DFT results

clean monoclinic HfO2(-111), reaction TiCl3* → TiCl2* + Cl* (further dissociation; following TiCl4 → TiCl3* + Cl*; the grafted Ti is bonded to two O of the surface), periodic surface cell, 1.31 nm²
functional: r2SCAN+rVV10
TS bond length of the Ti–Cl bond that is cleaved: 2.52 Å
νi(TS), lower bound: 27 cm-1

unmodified anatase TiO2(001), etch step *TiCl3 + HCl(g) → *TiCl3-Cl + H (on 1 Cl) (HCl splitting its H-Cl bond; once the site has reacted with 3 HCl), 1.28 nm^2 surface supercell
functional: r2SCAN+rVV10
remark: the saddle covers only a later part of the step; the surface is metastable, as it has a lower form
Ti-Cl separation at the saddle point (bond formed in the reaction): 2.70 Å
Cl-H separation at the saddle point (bond broken in the reaction): 1.35 Å
ω_imag at the TS, lower bound on its absolute value: 60 cm-1